DFT results

A neutral Te vacancy (next to 6 Y) in Ca1 Te3 Y2 (P-3m1, #164) (24 atoms per supercell, pure elements as reference) was studied in PBEsol (remark: doubtful), where its formation energy equals 3.62 eV.

Within r2SCAN, a neutral O vacancy (site 3 of 4) in K1 O4 S1 (P-1, #2) (24 atoms per supercell, pure elements as reference) is found to have a formation energy of 2.49 eV.

A neutral Ta-on-Hf antisite (site 2 of 2) in Hf3TaSe8 (P-3m1) (36-atom cell, from the pure elements) was studied in PET-OMAD-S (machine-learned potential) (remark: doubtful: it includes the strain energy of another functional's geometry), where its formation energy equals 1.82 eV.

A neutral O vacancy (site 3 of 3) in O5 Sr1 Ti1 V1 (C2/c, #15) (32 atoms per supercell, pure elements as reference) was studied in HSE06 (remark: doubtful: it includes the strain energy of another functional's geometry), where its formation energy equals 4.34 eV.

Within r2SCAN, a neutral In-on-Sc antisite in Sc3FeIn3Ge2 (P31m) (27-atom cell, from the pure elements) is found to have a formation energy of 2.48 eV.

Within LDA, a neutral Ca antisite on the Sb site (9-fold site) in Ca1 Cu6 Sb4 (P3, #143) (33 atoms per supercell, pure elements as reference) (remark: doubtful: it includes the strain energy of another functional's geometry) is found to have a formation energy of -1.57 eV.

A neutral S vacancy (site 2 of 3) in Ba2Bi2S5 (C2/m) (36-atom cell, from the pure elements) was studied in r2SCAN, where its formation energy equals 2.60 eV.

Within r2SCAN+rVV10, a neutral Ba vacancy in Ba1 Fe1 La2 S5 (I4/mcm, #140) (36 atoms per supercell, pure elements as reference) is found to have a formation energy of 5.65 eV.

A neutral Rh antisite on the Co site in Al2 Co1 Rh1 (Fm-3m, #225) (32 atoms per supercell, pure elements as reference) was studied in r2SCAN, where its formation energy equals -1.28 eV.

Within LDA, a neutral Ca vacancy (14-fold site) in Ca5 Ga2 In1 (Fmmm, #69) (32 atoms per supercell, pure elements as reference) (remark: doubtful: it includes the strain energy of another functional's geometry) is found to have a formation energy of 1.67 eV.

A neutral Sr vacancy (next to 4 Ga and 12 Zn) in Sr3Zn8Ga3 (P-1) (28-atom cell, from the pure elements) was studied in r2SCAN, where its formation energy equals 2.14 eV.

Within r2SCAN+SOC, a neutral Pt antisite on the Cu site (site 5 of 5) in Cu11 Ni1 Pt4 (Fmmm, #69) (32 atoms per supercell, pure elements as reference) (remark: doubtful: it includes the strain energy of another functional's geometry) is found to have a formation energy of 0.13 eV.

A neutral K vacancy (14-fold site) in As2 Au3 K3 (R-3m, #166) (32 atoms per supercell, pure elements as reference) was studied in SevenNet-l3i5 (machine-learned potential), where its formation energy equals 0.88 eV.

A neutral vanadium antisite on the Sc site in B8 Sc1 V3 (P6/mmm, #191) (48 atoms per supercell, pure elements as reference) was studied in r2SCAN+rVV10 (remark: doubtful: it includes the strain energy of another functional's geometry), where its formation energy equals 1.11 eV.

Within PBEsol, a neutral P vacancy (site 1 of 3) in Ga2Al3N2P3 (P1) (30-atom cell, from the pure elements) (remark: doubtful) is found to have a formation energy of 2.78 eV.

A neutral Cl self-interstitial in Cl5 In1 La4 (P-1, #2) (30 atoms per supercell, pure elements as reference) was studied in LDA (remark: doubtful: it includes the strain energy of another functional's geometry), where its formation energy equals -3.37 eV.